{"compound": "K4GaBr5", "space_group": "I4, no. 79", "system": "+3% biaxial strain parallel to (001)", "method": "PBEsol", "E_strain [meV/atom]": 7.055, "mean in-plane stress (negative in compression) [GPa]": 1.014}
{"compound": "ScAlO3", "space_group": "R32", "method": "PBEsol", "K0 [GPa]": 211, "observed": "ScAlO3 (orthorhombic perovskite, Pnma): bulk modulus 218 GPa (298 K)"}